First-principles data

Ga₃AlP₄ (P4̄3m), tin-for-phosphorus substitution, chemically ordered alloy by DD-RSH-CAM (remark: this method missed its lab check) => E(+/0) - E_VBM 0.51 eV, E_CBM - E(+/0) 1.87 eV, E(0/-) - E_VBM 0.82 eV, E_CBM - E(0/-) 1.55 eV
zinc-blende SiGe (F4̄3m), gold-for-silicon substitution, atomically ordered alloy, net magnetization 2 μB/cell (q = +1), 1 μB/cell (q = 0) by r2SCAN (remark: the spin is unsure; this method missed its lab check) => E(+/0) - E_VBM 0.05 eV, E_CBM - E(+/0) 0.72 eV
bare InP(111)A-(2×2), reaction GaCl3(g) → GaCl2* + Cl* (dissociative adsorption; GaCl2 goes to the P atom and Cl to the In atom) at two bonded surface atoms (bare In and bare P), 1.80 nm² simulation cell by HSE06-D3(BJ)//r2SCAN+rVV10 (remark: not checked against measurements; other bonds change too) => reaction energy with the separated reactants as the zero of energy, to the product -3.17 eV
hafnia (HfO₂) (Pca2₁), pair made of an oxygen vacancy and a magnesium-for-hafnium substitution, charge +1, spin 1/2, on the O site with 3 Hf at a mean 2.10 Å, about C1 symmetry, nucleus: Mg with 6 O at 2.05 to 2.27 Å, part of the defect, 2.24 Å from the atom with the most spin by HSE06 (remark: this charge is never the stable one; the electron may be partly the host's own) => ²⁵Mg quadrupolar coupling constant CQ -9.34 MHz, asymmetry of the EFG tensor 0.52, Voronoi atomic spin population ρ -0.003 electrons, local s-channel spin population (PAW-sphere projection) -0.001 electrons, p contribution to the site's PAW-sphere spin magnetisation -0.001 electrons
MgZnO2 (Pmc21), Ru on Zn's site, an ordered alloy by DD-RSH-CAM => zero-phonon transition energy for hole capture by the q = 0 defect 3.54 eV, lattice reorganization energy λ (h⁺ capture, initial q = 0) 1.74 eV, ⟨ħω⟩ (h⁺ capture, initial q = 0) 54 meV, S (Huang–Rhys, lower bound) for h⁺ capture at q = 0 32.5, classical NMP hole-capture barrier (initial charge state 0) 0.47 eV, luminescence band maximum for radiative capture of a hole by the defect with charge 0 1.80 eV
NH₃-assisted Si-N hydrolysis step in aqueous etching of SiCN (modeled by the Si(CH₃)₃-NHSiH₃ cluster), associative attack at 1 molar etchant, with 3 more water molecules included explicitly by B3LYP-D4/C-PCM (remark: this method missed its lab check; ωB97M-V's Si-N barriers are far below those from measured etch rates) => free energy rise between the two structures that determine the ωB97M-V barrier (25 °C) 124.9 kJ mol⁻¹
edge-site Si(OH)₂-Si bond of a Si10 cluster model of H-terminated Si(100), oxidized in water by a H₂O₂ + NH₃ mixture, 3 more explicit waters, c(etchant) = 1 mol/L, etchant preassembled, oxidation in multiple steps by ωB97M-V/SMD//B3LYP-D4 (remark: this method missed its lab check) => Gibbs free energy of activation ΔG‡ at 25 °C for the greatest climb from the reactants or any previously reached minimum 45.5 kJ mol⁻¹, log10(k_Eyring/s⁻¹) per bond at 25 °C with 1 mol/L pre-associated etchant 4.8
bixbyite indium(III) oxide (Ia3̄), pair made of a zinc-for-indium substitution and a nitrogen-for-oxygen substitution, charge +2, spin 1, on the In site with 6 O at a mean 2.19 Å, about C1 symmetry, nucleus: Zn with 4 O at 1.98 to 2.10 Å and 1 N at 2.21 Å, part of the defect, 2.21 Å from the atom with the most spin by r2SCAN on HSE06 geometries (remark: the isotropic part lacks core polarization) => a_iso(⁶⁷Zn) -1.86 MHz, axial component (A∥ − A_iso)/2 of the ⁶⁷Zn hyperfine tensor 2.09 MHz
uncoated hexagonal La₂O₃ (0001), ordered monolayer of the phosphonic acid C10H6F17O3P (R-PO(OH)2 → RPO3H* + H*, R = 1H,1H,2H,2H-perfluorodecyl, H* on a surface anion), coverage 2.99 molecules nm⁻², 2 per surface cell by BEEF-vdW on rev-vdW-DF2 geometries (remark: not checked against measurements; protons moved, so the layer isn't quite the equation's product; includes a rearrangement of the surface) => reaction energy per molecule relative to the uncoated surface and gas-phase molecules (negative = favorable) -3.95 eV
gaseous Sc(vinyl)3, name: trivinylscandium by binary-encounter-Bethe (BEB) theory on Hartree-Fock orbitals with an ωB97M-V threshold (remark: not checked against measurements) => total electron ionization cross section at 10 eV 0.317 Å², total electron ionization cross section at 12 eV 1.75 Å², total electron ionization cross section at 15 eV 4.11 Å², total electron ionization cross section at 20 eV 8.03 Å², total electron ionization cross section at 30 eV 13.6 Å², total electron ionization cross section at 50 eV 17.9 Å²
near-interface Si vacancy with added H at HfO₂ on Si(001), 3.1 Å inside the Si from interface 1, where its top (001) surface meets HfO₂ by HISS (remark: one site in one model; a metastable level in HSE06; the same calculation in HSE06 missed its lab check) => (0/-1) charge transition level above the Si VBM 1.09 eV
gas-phase dissociative electron attachment e⁻ + ZnCl2(SMe2) → ZnCl2⁻ + Me2S by CCSD(T)//ωB97X-D3(BJ) (remark: not checked against measurements) => thermodynamic threshold (T = 0 K) -0.25 eV
FeCl₂ (101̄4) surface, top Fe atom (originally bonded to 5 Cl) carrying 1 TMEDA (TMEDA = tetramethylethylenediamine), in-plane supercell area: 1.50 nm2 by r2SCAN+rVV10 => QTAIM charge of the Fe atom 1.32 e, overall QTAIM (Bader) charge of the ligands 0.17 e, outward shift of the Fe atom 0.43 angstrom, d_min(Fe–surface) 2.33 angstrom, number of unbroken bonds between the Fe atom and the surface 5
amorphous InGaO_x (In/Ga = 3/1), In atom (neighbours O at 2.03, 2.04, 2.05 and 2.10 Å; nearest metal Ga at 3.14 Å; 2.17 Å from the defect) at an O vacancy (charge +2; the missing O was bonded to 3 In; nearest metals In at 2.2 Å, In at 2.3 Å, In at 2.4 Å, Ga at 3.6 Å and Ga at 3.8 Å) by HSE06 on r2SCAN geometries (remark: such values missed their lab check, which had only other elements; a learned potential made the glass; includes a lasting rearrangement of the glass) => ¹¹⁵In NQCC (C_Q) 191 MHz, asymmetry ηQ of the quadrupole coupling tensor 0.82
TiAlN₂ (I4₁/amd), I at a vacancy trap on the Al sublattice by PBEsol on rescaled r2SCAN geometries (remark: not checked against measurements; the small cell strains the interstitial, raising its energy; the lone vacancy reconstructs, with one Ti atom moved from its own site to a site of Al) => log₁₀ cv for 50% I trapping at 100 °C (cv in vacancies per host atom) -61.9, log₁₀ cv for 50% I trapping at 400 °C (cv in vacancies per host atom) -34.3, log₁₀ cv for 50% I trapping at 800 °C (cv in vacancies per host atom) -21.4
amorphous InGaO_x (In/Ga = 1/1), Ga atom (bonded to 4 O; 3.26 Å from the defect) at an O vacancy (charge 0; the missing O was bonded to 1 In and 2 Ga; nearest metals Ga at 1.5 Å, In at 1.6 Å, Ga at 2.6 Å, Ga at 3.3 Å and In at 3.4 Å) by r2SCAN (remark: not checked against measurements; a learned potential made the glass; with the core hole its sign may differ) => ΔEB(Ga 1s, initial state) with respect to the pristine-film Ga average 0.15 eV, Ga 1s binding energy shift in the initial-state approximation, relative to the same atom without the defect 0.14 eV
cubic boron nitride, pair made of an interstitial hydrogen atom and a magnesium-for-boron substitution, charge -2, Cs symmetry, local vibrational mode: the 3rd highest of 3, a bend or wag of H across its bond to B by PBEsol at r2SCAN's lattice => ω_harm 1715 cm-1
carbon (C) (Fd3̄m), substitutional sulfur, charge -1, spin 1/2, about C2v symmetry, nucleus: S with 4 C at 1.71 to 1.80 Å, part of the defect and with the most spin by DD-PBE0 on HSE06 geometries (remark: probably depends on the cell's size) => CQ(³³S) 13.1 MHz, Voronoi atomic spin population ρ 0.256 electrons
AlN(101̄0) surface with each top-layer Al capped by one NH₂ and each top-layer N by one H, band of the antisymmetric N-H stretch of hydrogen-bonded NH2 bonded to Al (2 modes per cell) at the reacting site after the step N-H* + N-Hf(NH2)3* → (N)2Hf(NH2)2* + NH3 (earlier: HfCl4 binds at N-H and loses Cl as HCl, then NH3 replaces the grafted group's Cl with NH2, releasing HCl (three times)), slab model with a cell area of 0.9 nm² by rev-vdW-DF2 (remark: not checked against measurements; the product may have lower forms) => out-of-plane IR intensity per cell 0.4 km/mol
monoclinic zirconium dioxide (P2₁/c), zinc-for-zirconium substitution, charge -1, spin 1/2, about C1 symmetry, nucleus: Zn with 3 O at 2.00 to 2.05 Å, part of the defect, 2.6 Å from the atom with the most spin by PBEsol on HSE06 geometries (remark: this charge is never the stable one) => ⁶⁷Zn quadrupolar coupling constant CQ 21.7 MHz, Voronoi atomic spin population ρ 0.013 electrons
(0001)-oriented α-Al₂O₃ with its surface hydroxylated to 15.3 bridging OH per nm², Nb atom (bonded to 5 Cl, and to O of the surface) of intact adsorbed NbCl5, θ = 0.73 nm⁻² by r2SCAN on r2SCAN+rVV10 geometries (remark: a bond of the surface opens; less sure, as electrons probably drifted into a level that the hole pulls down) => Bader atomic charge q(Nb) in the core-hole final state, hole charge counted 2.21 e, increase in the adsorbate's Bader electron population with the core hole (an overestimate of the charge transfer) 0.46
hexagonal gallium nitride, palladium-for-gallium substitution, charge +1, spin 1, about C3v symmetry, nucleus: N with 4 Ga at 1.93 to 1.95 Å, 4.92 Å from the atom with the most spin, mean of 6 alike by DD-PBE0 on HSE06 geometries => a_iso(¹⁴N) 1.54 MHz, ¹⁴N dipolar HFCC A_dip (A∥ = A_iso + 2A_dip) 0.62 MHz, e²Qq/h (¹⁴N) 0.11 MHz, Voronoi atomic spin population ρ 0.022 electrons
IGZO (InGaZnO₄) (P2/m), manganese-for-gallium substitution, Ga and Zn ordered in rows, charge -1, spin 5/2, about Cs symmetry, nucleus: O with 2 Zn at 1.93 Å, 1 Ga at 2.01 Å and 1 Mn at 2.06 Å, 2.06 Å from the atom with the most spin by HSE06 => p contribution to the site's PAW-sphere spin magnetisation 0.031 electrons
Ni₂Al₃ (P3̄m1), interstitial helium atom, preferred site, He with 8 Al and 6 Ni as neighbors, referenced to gas-phase He by r2SCAN+rVV10 on rescaled r2SCAN geometries (remark: not checked against measurements) => solution energy without ZPE correction 1.68 eV, ΔE_sol (with r2SCAN ZPE correction) 1.78 eV